beta-gallium oxide (space group C2/m, #12), P_O defect, charge 0, spin 1/2, on the O site with 3 Ga at a mean 1.91 Å, about Cs symmetry, nucleus: Ga with 4 O at 1.84 to 1.87 Å, 3.06 Å from the atom with the most spin, mean of 2 alike | DD-PBE0 on HSE06 geometries (remark: this charge is never the stable one; the isotropic part lacks core polarization) | Fermi contact term for ⁶⁹Ga -28.5 MHz | Ga-69 dipolar hyperfine constant A_dip (A∥ = A_iso + 2A_dip) 1.24 MHz
wurtzite gallium nitride (space group P6_3mc, #186), Cu_Ga defect, charge 0, spin 1, about Cs symmetry, nucleus: Ga with 4 N at 1.94 to 1.96 Å, 3.23 Å from the atom with the most spin | PBEsol on HSE06 geometries (remark: the isotropic part lacks core polarization) | Fermi contact term for ⁶⁹Ga -14.0 MHz | Ga-69 dipolar hyperfine constant A_dip (A∥ = A_iso + 2A_dip) 1.75 MHz
IGZO (InGaZnO4) (space group P2/m, #10), O_i–Sn_Ga center, Ga and Zn ordered in rows, charge 0, spin 1/2, about C1 symmetry, nucleus: Ga with 5 O at 1.84 to 2.06 Å, 1.84 Å from the atom with the most spin | HSE06 hybrid DFT (remark: this charge is never the stable one; the isotropic part lacks core polarization) | Fermi contact term for ⁶⁹Ga -66.4 MHz | Ga-69 dipolar hyperfine constant A_dip (A∥ = A_iso + 2A_dip) 4.86 MHz